Formula & Space group & Method & Mass per unit volume [g/cc] & ⟨d$_{NN}$⟩ [Å] & Lattice parameter along the a axis [Å] & Lattice constant c [Å] & Average distance between Se and its 3 nearest neighbours [Å] & Average distance between Te and its 3 nearest neighbours [Å] \\
\hline
Ta$_2$TeSe$_2$S & P3m1, trigonal & PBE+D3(BJ) & 8.756 & 2.587 & 3.455 & 12.46 & 2.595 & 2.783 \\